{"compound": "O vacancy near the interface of HfO2/SiO2 on the (001) surface of Si", "system": "2.8 Å into the amorphous HfO2 from interface 3, the second interface of SiO2 with HfO2, at a site bonded to 4 Hf", "method": "HSE06", "remark": "one site in one model; shallow levels aren't counted; the defect moves or rebonds away from this site; a lower structure may be missing", "stable charge with the Fermi level at the VBM of Si [e]": 2, "stable charge with the Fermi level at the CBM of Si [e]": 0.00}
{"compound": "a Si vacancy near the interface of Si4O5N2 on Si(001)", "system": "1.0 Å into the Si from interface 1, at a site bonded to 1 O + 3 Si", "method": "r²SCAN", "remark": "one site in one model; shallow levels aren't counted", "stable charge with the Fermi level at the VBM of Si [e]": 1, "stable charge with the Fermi level at the CBM of Si [e]": 0.00}
{"compound": "interstitial H near the Si3N4/Si(111) interface", "system": "0.1 Å into the amorphous Si3N4 from interface 2, bonded to 1 N at charge +1, bonded to 1 Si at charge -1", "method": "TASK", "remark": "one site in one model; shallow levels aren't counted", "stable charge with the Fermi level at the VBM of Si [e]": 1, "stable charge with the Fermi level at the CBM of Si [e]": -1}